Formula; Symmetry; Functional; Result
monoclinic PtRh5Te12; C2/m; r2SCAN+rVV10; "number of 5p electrons per tellurium atom in filled states 4.1; centroid of the occupied Te 5p PDOS (E_F = 0) -3.14 eV"
orthorhombic MnP; Pnma; r²SCAN; "number of 3d electrons per manganese atom in filled states 5.9; centroid of the occupied Mn 3d PDOS (E_F = 0) -2.57 eV; number of 3p electrons per phosphorus atom in filled states 3.6; centroid of the occupied P 3p PDOS (E_F = 0) -4.76 eV"
triclinic C17H15NO3; P-1; r2SCAN+rVV10; "number of 2p electrons per nitrogen atom in filled states 3.7; mean energy of the filled nitrogen 2p states measured from the valence band edge -5.54 eV"
monoclinic La3PdSi3; C2/m; r²SCAN; "number of 3p electrons per silicon atom in filled states 2.9; centroid of the occupied Si 3p PDOS (E_F = 0) -2.47 eV"
orthorhombic Ni14IrSn; Amm2; r²SCAN; "number of 3d electrons per nickel atom in filled states 8.8; centroid of the occupied Ni 3d PDOS (E_F = 0) -2.21 eV; number of 5d electrons per iridium atom in filled states 8.2; centroid of the occupied Ir 5d PDOS (E_F = 0) -3.52 eV; number of 5s electrons per tin atom in filled states 1.4; centroid of the occupied Sn 5s PDOS (E_F = 0) -9.33 eV"
SnSb11; P3m1; r2SCAN+rVV10; "number of 5p electrons per antimony atom in filled states 3.2; centroid of the occupied Sb 5p PDOS (E_F = 0) -3.18 eV"
orthorhombic SrGeBi; Cmcm; r2SCAN+rVV10; "number of 4s electrons per germanium atom in filled states 1.6; centroid of the occupied Ge 4s PDOS (E_F = 0) -8.20 eV; number of 4p electrons per germanium atom in filled states 3.3; centroid of the occupied Ge 4p PDOS (E_F = 0) -2.34 eV; number of 6s electrons per bismuth atom in filled states 1.9; centroid of the occupied Bi 6s PDOS (E_F = 0) -10.86 eV"
covellite copper(II) sulfide; P63/mmc; r²SCAN; "number of 3d electrons per copper atom in filled states 9.7; centroid of the occupied Cu 3d PDOS (E_F = 0) -2.42 eV; number of 3p electrons per sulfur atom in filled states 4.7; centroid of the occupied S 3p PDOS (E_F = 0) -4.55 eV"
rhombohedral InSnBr3; R-3; r2SCAN+rVV10; "number of 4p electrons per bromine atom in filled states 5.3; mean energy of the filled bromine 4p states measured from the valence band edge -2.52 eV"
hexagonal Fe3Zn4; P63/m; r²SCAN; "number of 3d electrons per iron atom in filled states 6.8; centroid of the occupied Fe 3d PDOS (E_F = 0) -2.60 eV; number of 3d electrons per zinc atom in filled states 10; centroid of the occupied Zn 3d PDOS (E_F = 0) -7.86 eV"
hexagonal TiTaSnC; P-6m2; r²SCAN; "number of 5p electrons per tin atom in filled states 2.8; centroid of the occupied Sn 5p PDOS (E_F = 0) -4.03 eV; number of 2p electrons per carbon atom in filled states 3.3; centroid of the occupied C 2p PDOS (E_F = 0) -4.53 eV"
orthorhombic Ba3OTe2; Pnma; r2SCAN+rVV10; "number of 5p electrons per barium atom in filled states 5.9; mean energy of the filled barium 5p states measured from the valence band edge -12.13 eV; number of 2p electrons per oxygen atom in filled states 5.4; mean energy of the filled oxygen 2p states measured from the valence band edge -1.37 eV; number of 5s electrons per tellurium atom in filled states 1.9; mean energy of the filled tellurium 5s states measured from the valence band edge -9.30 eV"
trigonal HfCoCuAl; P-3m1; r²SCAN; "number of 3p electrons per aluminum atom in filled states 2.6; centroid of the occupied Al 3p PDOS (E_F = 0) -3.12 eV"
Hf4MoC3N2; R-3m; r²SCAN; "number of 2p electrons per nitrogen atom in filled states 4.2; centroid of the occupied N 2p PDOS (E_F = 0) -5.18 eV"
HfV2Fe9; R-3m; r²SCAN; "number of 5d electrons per hafnium atom in filled states 3.1; centroid of the occupied Hf 5d PDOS (E_F = 0) -2.70 eV; number of 3d electrons per vanadium atom in filled states 3.8; centroid of the occupied V 3d PDOS (E_F = 0) -2.03 eV; number of 3d electrons per iron atom in filled states 6.8; centroid of the occupied Fe 3d PDOS (E_F = 0) -2.71 eV"
monoclinic SrP2; P21/c; r²SCAN; "number of 3p electrons per phosphorus atom in filled states 3.9; mean energy of the filled phosphorus 3p states measured from the valence band edge -3.18 eV"